compound	symmetry	case	theory	remark	result
reaction Ru(acac)2(CO)2* → Ru(CH3C(O)CC(CH3)O)(acac)(CO)2* + H* on Al-terminated RuAl(100)	-	acac: acetylacetonate	RPBE//rev-vdW-DF2	the barrier may be far too high, as the path may not begin at the reactant's lowest pose	activation energy from the adsorbed reactant 1.65 eV
non-crystalline In–Ga–Zn oxide with [In]:[Ga]:[Zn] = 1:1:2	-	O atom (bonded to 1 In and 2 Zn; 3.01 Å from the defect) at interstitial H (charge -1; as H on metal; nearest metals Zn at 1.6 Å, Ga at 1.7 Å, Ga at 3.5 Å, In at 3.5 Å and In at 3.6 Å)	LAK on r2SCAN geometries	such values missed their lab check; a learned potential made the glass; usually not the lowest form at this charge	C_Q(¹⁷O) 3.86 MHz
dissociative ionization of gaseous WClBr4 into WBr4 + Cl⁺ + 2 e⁻ by electron impact	-	-	CCSD(T)//ωB97X-D3(BJ)	not checked against measurements; some of this molecule's thresholds have a large triples correction	thermochemical onset at 0 K 15.53 eV
Si0.5Ge0.5(100)-(2×1) slab whose dimer atoms each carry one H	-	Cl atom (in Cl3Ga; bonded to Ga, and to Si of the surface) of reacted GaCl3 (inserted into a surface Ge-Si bond), 0.82 nm⁻² coverage	r2SCAN ΔSCF on r2SCAN+rVV10 geometries	its lab check passed, but had no case like this; one random arrangement of the alloy; other products may be lower	Cl 2p3/2 binding energy (referenced to the vacuum level of the adsorbate-free surface, calibrated to one measured line) 204.43 eV
c-elemental silicon	-	Pt-Sb pair (Pt(Si)–Sb(Si)), charge 0, spin 1/2, about Cs symmetry, nucleus: Sb with 3 Si at 2.52 to 2.53 Å and 1 Pt at 2.55 Å, part of the defect, 2.55 Å from the atom with the most spin	PBEsol on HSE06 geometries	the isotropic part lacks core polarization; in a test radical the isotropic part was over 25% off the all-electron value	isotropic ¹²¹Sb hyperfine coupling constant -25.6 MHz; b(¹²¹Sb) (hyperfine convention A∥ = a + 2b) -2.49 MHz
amorphous InGaO_x (In/Ga = 1/2)	-	O atom (bonded to 2 In and 1 Ga; 2.34 Å from the defect) at an O vacancy (charge +2; the missing O was bonded to 2 In and 1 Ga; nearest metals In at 2.1 Å, Ga at 2.2 Å, In at 2.5 Å, In at 2.9 Å and In at 3.1 Å)	r²SCAN	not checked against measurements; a learned potential made the glass; includes a lasting rearrangement of the glass; without the cell's charged background, about 0.2 eV higher per unit of positive charge; with the core hole its sign may differ	initial-state O 1s binding energy relative to the average for oxygen in the defect-free film -0.38 eV; initial-state ΔBE(O 1s) vs. the same atom without the defect 0.52 eV
Mg_Zr in a-Ni50Zr50	-	mean of the per-site values	RPBE on r2SCAN geometries	not checked against measurements; a learned potential made the glass; only 2 sites gave a value	ΔE_sub, reference: bulk Mg, bulk Zr 0.31 eV
hydroxylated monoclinic-phase HfO2(-111) at 2.3 terminal plus 2.3 bridging OH per nm²	-	reaction O-H* + ZnMe2 → O-ZnMe* + CH4 (first ligand exchange), simulation cell of area 1.31 nm²	HSE06-D3(BJ)//r2SCAN+rVV10	not checked against measurements; includes a rearrangement of the surface; the reference surface relaxed to a lower form	reactant Ead (negative for exothermic adsorption) -1.45 eV
Ge(111) whose top-layer Ge atoms each carry one Br	-	etch step (*Ge)2GeBr2 + F(g) → (*Ge)GeBr2F + *Ge• (F• breaking the Ge-Ge back bond; once the site has reacted with 1 Br2), cell area 1.25 nm²	RPBE//r2SCAN+rVV10	not checked against measurements; an adsorbed atom starts beneath the surface; includes the strain of a crowded layer; other bonds change too	reaction energy from the separated reactants to the product -5.88 eV
bare CuO(111) surface	-	top Cu atom (originally bonded to 3 O) carrying 1 acnac (the surface has 1 H on its O atoms; acnac = 4-iminopent-2-en-2-olate), cell area 1.39 nm²	r2SCAN+rVV10	r2SCAN+rVV10 distorts this crystal's cell	net Bader charge on the Cu atom 1.11 e; Σq_Bader over the ligands -0.56 e; Cu atom outward displacement 0.20 angstrom; shortest Cu-surface bond distance, d_min 1.93 angstrom; number of surface bonds retained by the Cu atom 3
free-standing ZrO2 slab (parent phase: monoclinic P21/c, orientation: (-111), cation layers: 6)	-	bare slab, 1 Ca_Zr + 1 V_O per 44 Å² cell, Ca in the 2nd cation layer	r2SCAN+rVV10	not checked against measurements; includes a move of the O vacancy to the surface	ECN_av(Ca) 6.8; mean calcium bond length ⟨d⟩ 2.328 angstrom; mean Bader charge qB of calcium 1.58 e; min. V_O–Ca spacing 4.85 angstrom; change in bond vectors far from the dopant atoms (mean) 0.06 angstrom
bixbyite In2O3	Ia-3	Ti on In's site next to a vacancy of In, charge -2, on the In site with 6 O at 2.18 Å and the In site with 6 O at 2.13 to 2.23 Å, atom: O with 3 In at 2.04 to 2.13 Å, 2.5 Å from the defect	PBEsol ΔSCF on r2SCAN geometries	such values missed their lab check	ΔEB(O 1s) relative to the perfect crystal -1.44 eV